{"formula": "zinc-blende Si0.5Ge0.5", "case": "substitutional Zn impurity at the Si site (Zn_{Si}), an ordered alloy, charge 0, spin 1, about C3v symmetry, nucleus: Ge with 1 Zn at 2.37 Å and 3 Si at 2.39 Å, 3.99 Å from the atom with the most spin", "xc": "r²SCAN on HSE06 geometries", "remark": "probably depends on the cell's size", "net unpaired spin inside the atomic Voronoi polyhedron [electrons]": 0.013}
{"formula": "wurtzite gallium nitride", "sg": "P6_3mc", "case": "F in an interstitial position next to a substitutional Cd impurity at the Ga site (F_{i}–Cd_{Ga}), charge -1, spin 1/2, about C1 symmetry, nucleus: Cd with 4 N at 2.15 to 2.52 Å and 1 F at 2.37 Å, part of the defect, 2.52 Å from the atom with the most spin", "xc": "DD-PBE0 on HSE06 geometries", "net unpaired spin inside the atomic Voronoi polyhedron [electrons]": 0.024}
{"formula": "ordered Hf0.5Zr0.5O2", "sg": "Pc", "case": "substitutional W impurity at the Hf site next to a substitutional N impurity at the O site (W_{Hf}–N_{O}), polar orthorhombic phase, Hf and Zr in alternate (001) planes, charge -1, spin 1, on the O site with 2 Hf and 2 Zr at a mean 2.19 Å, about C1 symmetry, nucleus: Zr with 6 O at 2.07 to 2.27 Å and 1 N at 2.09 Å, 3.4 Å from the atom with the most spin", "xc": "PBEsol on HSE06 geometries", "net unpaired spin inside the atomic Voronoi polyhedron [electrons]": 0.018}
{"formula": "m-hafnium oxide", "case": "substitutional Se impurity at the O site (Se_{O}), charge -1, spin 1/2, on the O site with 3 Hf at a mean 2.08 Å, about C1 symmetry, nucleus: Se with 4 Hf at 2.45 to 2.96 Å and 3 O at 2.66 to 2.78 Å, part of the defect, 2.47 Å from the atom with the most spin", "xc": "DD-PBE0 on HSE06 geometries", "net unpaired spin inside the atomic Voronoi polyhedron [electrons]": 0.011}
{"formula": "hafnon (hafnium silicate)", "case": "substitutional P impurity at the Si site next to a substitutional B impurity at the Si site (P_{Si}–B_{Si}), charge -1, spin 1/2, about C1 symmetry, nucleus: P with 4 O at 1.60 to 1.68 Å, part of the defect and with the most spin", "xc": "DD-PBE0 on HSE06 geometries", "remark": "this charge is never the stable one", "net unpaired spin inside the atomic Voronoi polyhedron [electrons]": 0.482}
{"formula": "monoclinic zirconia", "case": "F in an interstitial position next to a substitutional Cl impurity at the O site (F_{i}–Cl_{O}), charge -1, spin 1/2, on the O site with 3 Zr at a mean 2.09 Å, about C1 symmetry, nucleus: Cl with 4 Zr at 2.48 to 2.85 Å, 5 O at 2.54 to 2.82 Å and 1 F at 2.55 Å, part of the defect, 2.48 Å from the atom with the most spin", "xc": "DD-PBE0 on HSE06 geometries", "net unpaired spin inside the atomic Voronoi polyhedron [electrons]": 0.016}
{"formula": "A-lanthanum oxide", "case": "missing O atom next to a substitutional F impurity at the O site (v_{O}–F_{O}), charge -3, spin 1, on the O site with 6 La at a mean 2.73 Å and the O site with 4 La at a mean 2.39 Å, about C1 symmetry, nucleus: La with 5 O at 2.36 to 3.12 Å and 1 F at 2.94 Å, 3.84 Å from the atom with the most spin", "xc": "HSE06", "remark": "the ground state is unsure", "net unpaired spin inside the atomic Voronoi polyhedron [electrons]": 0.239, "local s-channel spin population (PAW-sphere projection) [electrons]": 0.003, "local p-channel spin population (PAW-sphere projection) [electrons]": 0.011, "d-orbital spin population in the atom's PAW sphere [electrons]": 0.082, "f component of the site's PAW-sphere spin magnetisation [electrons]": 0.012}
{"formula": "zincite (zinc oxide)", "case": "substitutional Pt impurity at the Zn site (Pt_{Zn}), charge -1, spin 1/2, about Cs symmetry, nucleus: Zn with 4 O at 1.98 to 1.99 Å, 2.85 Å from the atom with the most spin, mean of 2 alike", "xc": "PBEsol on HSE06 geometries", "net unpaired spin inside the atomic Voronoi polyhedron [electrons]": 0.027}
{"formula": "zircon (ZrSiO4)", "case": "substitutional Y impurity at the Zr site next to a substitutional La impurity at the Zr site (Y_{Zr}–La_{Zr}), charge 0, spin 1, about C1 symmetry, nucleus: La with 8 O at 2.30 to 2.48 Å, part of the defect, 4.85 Å from the atom with the most spin", "xc": "PBEsol on HSE06 geometries", "remark": "the defect's images may have set the spin's place", "net unpaired spin inside the atomic Voronoi polyhedron [electrons]": 0.023}
{"formula": "4H-silicon carbide", "case": "substitutional vanadium impurity at the Si site next to a substitutional Ge impurity at the Si site, 4H polytype, charge 0, spin 1/2, on the hexagonal site of Si and the quasi-cubic site of Si, about Cs symmetry, nucleus: Si with 4 C at 1.86 to 1.89 Å, 3.09 Å from the atom with the most spin, mean of 2 alike", "xc": "PBEsol on HSE06 geometries", "net unpaired spin inside the atomic Voronoi polyhedron [electrons]": 0.010}
{"formula": "rutile tin dioxide", "sg": "P4_2/mnm", "case": "substitutional Zn impurity at the Sn site next to a substitutional Nb impurity at the Sn site (Zn_{Sn}–Nb_{Sn}), charge +1, spin 1, about C1 symmetry, nucleus: Sn with 6 O at 2.02 to 2.21 Å, 3.69 Å from the atom with the most spin", "xc": "PBEsol on HSE06 geometries", "remark": "not a gapped ground state in this method", "net unpaired spin inside the atomic Voronoi polyhedron [electrons]": -0.006}
{"formula": "diamond cubic silicon", "case": "Na in an interstitial position next to substitutional Zn (Na_{i}–Zn_{Si}), charge 0, spin 1/2, about Cs symmetry, nucleus: Si with 3 Si at 2.33 to 2.41 Å, 1 Zn at 2.71 Å and 1 Na at 2.77 Å, with the most spin", "xc": "DD-PBE0 on HSE06 geometries", "remark": "probably depends on the cell's size", "net unpaired spin inside the atomic Voronoi polyhedron [electrons]": 0.252}
{"formula": "beta-gallium oxide", "case": "substitutional Cl impurity at the O site next to a substitutional Be impurity at the Ga site (Cl_{O}–Be_{Ga}), charge +1, spin 1/2, on the Ga site with 4 O at a mean 1.84 Å and the O site with 3 Ga at a mean 1.91 Å, about C1 symmetry, nucleus: Ga with 6 O at 1.91 to 2.10 Å, 2.1 Å from the atom with the most spin", "xc": "HSE06", "net unpaired spin inside the atomic Voronoi polyhedron [electrons]": -0.005, "local s-channel spin population (PAW-sphere projection) [electrons]": -0.002, "local p-channel spin population (PAW-sphere projection) [electrons]": -0.004}
{"formula": "corundum (alumina)", "case": "substitutional Zr impurity at the Al site next to a substitutional Ca impurity at the Al site (Zr_{Al}–Ca_{Al}), charge -1, spin 1/2, about C3 symmetry, nucleus: Zr with 6 O at 2.07 to 2.14 Å, part of the defect and with the most spin", "xc": "PBEsol on HSE06 geometries", "net unpaired spin inside the atomic Voronoi polyhedron [electrons]": 0.611}
{"formula": "zinc-blende gallium arsenide", "sg": "F-43m", "case": "substitutional vanadium impurity at the Ga site, charge -1, spin 3/2, about C3v symmetry, nucleus: V with 4 As at 2.50 to 2.51 Å, part of the defect and with the most spin", "xc": "DD-PBE0 on HSE06 geometries", "net unpaired spin inside the atomic Voronoi polyhedron [electrons]": 2.658}
{"formula": "beta-silicon nitride", "sg": "P6_3/m", "case": "substitutional Se impurity at the N site (Se_{N}), charge -2, spin 1/2, on the N site with 3 Si at a mean 1.74 Å, about C1 symmetry, nucleus: Si with 3 N at 1.79 to 1.86 Å, 1 Se at 2.36 Å and 1 Si at 2.45 Å, 2.99 Å from the atom with the most spin", "xc": "HSE06", "remark": "this charge is never the stable one", "net unpaired spin inside the atomic Voronoi polyhedron [electrons]": 0.103, "local s-channel spin population (PAW-sphere projection) [electrons]": 0.014, "local p-channel spin population (PAW-sphere projection) [electrons]": 0.023, "d-orbital spin population in the atom's PAW sphere [electrons]": 0.012}
{"formula": "3C-gallium phosphide", "case": "substitutional As impurity at the Ga site (As_{Ga}), charge -1, spin 1/2, about C3v symmetry, nucleus: P with 4 Ga at 2.36 to 2.37 Å, 3.68 Å from the atom with the most spin, mean of 3 alike", "xc": "r²SCAN on HSE06 geometries", "net unpaired spin inside the atomic Voronoi polyhedron [electrons]": 0.006}
{"formula": "boron nitride", "sg": "F-43m", "case": "substitutional C impurity at the N site next to a substitutional C impurity at the B site (C_{N}–C_{B}), charge +1, spin 1/2, about Cs symmetry, nucleus: C with 1 C at 1.50 Å and 3 N at 1.51 to 1.52 Å, part of the defect, 1.5 Å from the atom with the most spin", "xc": "r²SCAN on HSE06 geometries", "net unpaired spin inside the atomic Voronoi polyhedron [electrons]": -0.005}
{"formula": "w-aluminum nitride", "case": "substitutional Ti impurity at the Al site next to a substitutional O impurity at the N site (Ti_{Al}–O_{N}), charge 0, spin 1, about Cs symmetry, nucleus: Al with 4 N at 1.84 to 1.91 Å, 3.15 Å from the atom with the most spin, mean of 2 alike", "xc": "HSE06", "net unpaired spin inside the atomic Voronoi polyhedron [electrons]": 0.006, "local s-channel spin population (PAW-sphere projection) [electrons]": 0.001, "local p-channel spin population (PAW-sphere projection) [electrons]": 0.002}
{"formula": "diamond-cubic germanium", "sg": "Fd-3m", "case": "substitutional C next to substitutional Bi (C_{Ge}–Bi_{Ge}), at the measured lattice, charge 0, spin 1/2, about C3v symmetry, nucleus: Ge with 4 Ge at 2.45 to 2.46 Å, 5.88 Å from the atom with the most spin, mean of 3 alike", "xc": "PBEsol on HSE06 geometries", "net unpaired spin inside the atomic Voronoi polyhedron [electrons]": 0.010}
{"formula": "B1 magnesium oxide", "case": "substitutional Co impurity at the Mg site (Co_{Mg}), charge +2, spin 1/2, about D3d symmetry, nucleus: Co with 6 O at 1.92 Å, part of the defect and with the most spin", "xc": "HSE06", "net unpaired spin inside the atomic Voronoi polyhedron [electrons]": 1.187, "local s-channel spin population (PAW-sphere projection) [electrons]": 0.009, "local p-channel spin population (PAW-sphere projection) [electrons]": 0.020, "d-orbital spin population in the atom's PAW sphere [electrons]": 1.157}
{"formula": "zinc-blende indium phosphide", "case": "substitutional Au impurity at the In site (Au_{In}), charge +1, spin 3/2, about Td symmetry, nucleus: In with 4 P at 2.55 to 2.59 Å, 4.14 Å from the atom with the most spin, mean of 12 alike", "xc": "DD-PBE0 on HSE06 geometries", "remark": "the ground state is unsure", "net unpaired spin inside the atomic Voronoi polyhedron [electrons]": 0.014}
{"formula": "rutile titanium dioxide", "case": "substitutional Mg impurity at the Ti site next to a substitutional Mg impurity at the Ti site (Mg_{Ti}–Mg_{Ti}), charge -1, spin 1/2, about C1 symmetry, nucleus: O with 1 O at 1.32 Å, 1 Mg at 2.07 Å and 1 Ti at 2.16 Å, with the most spin", "xc": "r²SCAN on HSE06 geometries", "remark": "this charge is never the stable one", "net unpaired spin inside the atomic Voronoi polyhedron [electrons]": 0.451}